DFT results

[r2SCAN+rVV10] CsTlI2Br6 (P-1): calculated least direct gap = 1.33 eV, calculated band gap with spin-orbit coupling = 1.23 eV
[GW (G₀W₀@r2SCAN)] Al3O3N (R-3m): calculated least direct gap = 7.13 eV, quasiparticle weight at valence top = 0.81, quasiparticle weight at conduction bottom = 0.86
[HSE06] CuMoC2O4NH5 (P-1): calculated least direct gap = 3.64 eV
[HSE06] Cs3HoF6 (C2/m) (remark: 4f levels left out): calculated least direct gap = 8.24 eV